DFT results

Q: What does DFT-PBEsol give for Ni4PdPt (Amm2)?
A: The phonon-limited resistivity at 300 K along the best direction is 3.48 μΩ cm, the mean spin polarisation of a current that phonons alone scatter is 67 %, the size of the mean spin polarisation of a current that phonons alone scatter is 67 % and the largest spin polarisation along any direction of a current that phonons alone scatter is 71 %.

Q: What does DFT-PBEsol give for V3MnFe2C (Fd-3m)?
A: The phonon-limited resistivity at 300 K along the best direction is 163.48 μΩ cm, the ratio of the highest to the lowest resistivity by direction is 1.00, the phonon-limited resistivity at 77 K by Ziman's formula is 19.30 μΩ cm, the rise of the phonon-limited resistivity with temperature at 300 K is 0.387 % per K, the Drude lifetime of the electrons at 300 K is 7.1 fs and the plasma energy in PBEsol is 2.05 eV.